| crystal | theory | remark | d_min(Co–Si), adsorbate Co to surface Si [Å] | shortest Co-Co bond length at the adsorbate/surface interface [Å] | d_min(C–Co), adsorbate C to surface Co [Å] | d_min(C–Si), adsorbate C to surface Si [Å] | length of the longest C-C bond within the adsorbed species [Å] | d_max(Co-C) within the adsorbate [Å] |
|---|---|---|---|---|---|---|---|---|
| Co(cyclo[C(CHCH3)CHCHCHCH]) adsorbed on Co/Si-terminated CoSi2(110) | rev-vdW-DF2 | the surface itself rearranges | 2.22 | 2.52 | 2.25 | 1.92 | 1.54 | 2.11 |